Computed values

Task: estimate the GGA-PBEsol result for full-Heusler MnCo2Al (under biaxial strain of +0.8% in the (110) plane).
Answer: net moment 1.0 μB per atom
In the lab, unstrained MnCo2Al (Fm-3m) shows a saturation moment per atom of 1.01 μB (bulk).

Task: estimate the rev-vdW-DF2 result for ordered SnSe0.5Te0.5 (Pmn21, no. 31) (uniaxial strain ∥ [100]: +2.4%).
Answer: volume 30 Å³ per atom

Q: What does r²SCAN give for ZrCrSi4C6 (Pmm2, no. 25)?
A: The volume is 11 Å³ per atom.

Q: What does GGA-PBEsol give for Zn6S3Se2Te (R3m, no. 160)?
A: The energy of formation is -0.7 eV per atom.

Q: What does GGA-PBEsol give for CsKBa2Sb2 (P-6m2)?
A: The volume is 39 Å³ per atom.

Task: estimate the OFR2 result for ordered SrNi2Mg1.5Zn1.5 (Cmmm, no. 65).
Answer: volume 18 Å³ per atom

Task: estimate the HSE06+D3 result for CH4N2O (Pnma) (at 2 GPa) (remark: doubtful: two programs disagree under rVV10).
Answer: calculated band gap 6.8 eV

Q: What does SevenNet-0 (machine-learned potential) give for Rb4KH5 (R-3m)?
A: The elastic constant C44 is 7.39 GPa, the Poisson's ratio (Hill average) is 0.299, the longitudinal speed of sound in a polycrystal is 3.176 km/s, the transverse speed of sound in a polycrystal is 1.701 km/s and the elastic Debye temperature is 188.2 K.

Task: estimate the PET-MAD-S 1.6 (machine-learned potential) result for Au6Cd (R-3, no. 148).
Answer: lowest optical phonon at the zone centre (negative if imaginary) 12.50 cm⁻¹

Q: What does MACE-MPA-0 (machine-learned potential) give for HgPb3Se2Te2 (Cmmm, no. 65)?
A: The shear modulus (Hill average) is 10.14 GPa, the Young's modulus (Hill average) is 27.89 GPa, the Poisson's ratio (Hill average) is 0.376, the longitudinal speed of sound in a polycrystal is 2.509 km/s, the transverse speed of sound in a polycrystal is 1.120 km/s and the elastic Debye temperature is 118.8 K.

Task: estimate the rev-vdW-DF2 result for Hf2TiSSe5 (P3m1, no. 156).
Answer: volume 23 Å³ per atom

Q: What does r2SCAN+rVV10 give for Ti2Ru2CoCuAl2 (P-4m2, no. 115) (P-4m2-type order, 100% pairs of dissimilar atoms)?
A: The density of states within about 0.4 eV of the Fermi level is 0.506 states/eV per atom.

Q: What does rev-vdW-DF2 give for MoW2Se3Te3 (P3m1, no. 156) (at a pressure of 1 GPa)?
A: The volume is 22 Å³ per atom.

Q: What does PET-MAD-S 1.6 (machine-learned potential) give for Ag6BiSbTe4Se4 (P1)?
A: The volume is 31 Å³ per atom.

Q: What does rMS-RPBEl give for CoPtPd2Si5 (P3m1, no. 156) (uniaxial strain ∥ [0001]: -3%)?
A: The calculated band gap is 0.0 eV.

Task: estimate the r²SCAN result for Co3Si (Pm-3m, no. 221) (ferromagnetic configuration) (remark: doubtful).
Answer: energy of formation -0.1 eV per atom